Q: What does DFT (LDA) give for an atomically thin sheet of GaS (gallium monosulfide)?
A: The calculated minimum direct energy gap is 2.294 eV.

Q: What does GW (G0W0 from PBE) give for tetragonal perovskite barium titanium oxide?
A: The calculated minimum direct energy gap is 3.718 eV.
Experiment gives it a smallest direct gap of 3.13 eV (tetragonal, single crystal, 298 K, from k^2 extrapolation, optical absorption edge).